PBEsol predicts that Au4Pb2P3Sb (Cm) (-2% uniaxial strain along [100]) has a volume of 22.6 Å³ per atom. PBE predicts that NaCrP2S7 (C2) (+2.4% biaxial strain in the (001) plane, other dimensions held) has a computed band gap of 1.24 eV.